Computed values

Within rev-vdW-DF2, a bilayer of α-In2Se3 (fourfold side down) on α-In2Se3 (fourfold side up) sliding from AcBbA BcCaB to AcBbA CaAbC stacking (at -2% biaxial strain, sites lettered from the bottom, anions in capitals) (remark: not checked against measurements; a layer's own planes slip at some shifts, so it may keep its form only by symmetry; sensitive to the choice of valence shells; a change to the β form may be easier than sliding) is found to have an interlayer slip barrier of 17.91 meV per unit cell and an areal sliding energy barrier of 1.308 meV/Å^2.